Crystal	Symmetry	System	Method	Remark	A(⁹¹Zr) principal value (smallest in magnitude) [MHz]	⁹¹Zr principal hyperfine coupling constant of intermediate magnitude [MHz]	Largest-magnitude principal value of the ⁹¹Zr hyperfine tensor [MHz]
ordered Hf₀.₅Zr₀.₅O₂	Pc	La_Zr–Sr_Hf, polar orthorhombic phase, Hf and Zr in alternate (001) planes, charge 0, spin 1/2, about C1 symmetry, nucleus: Zr with 8 O at 2.03 to 2.59 Å, 2.2 Å from the atom with the most spin	HSE06 hybrid DFT	the defect's images may have set the spin's place; the isotropic part is numerically unsure by about 3 MHz; the isotropic part lacks core polarization	11.4	12.5	14.2
monoclinic ZrO₂	-	N_O–Si_Zr, charge +2, spin 1/2, on the O site with 3 Zr at a mean 2.09 Å, about C1 symmetry, nucleus: Zr with 6 O at 2.05 to 2.28 Å and 1 N at 2.24 Å, 2.24 Å from the atom with the most spin	HSE06 hybrid DFT	the isotropic part is numerically unsure by about 3 MHz; the isotropic part lacks core polarization	5.63	5.93	7.61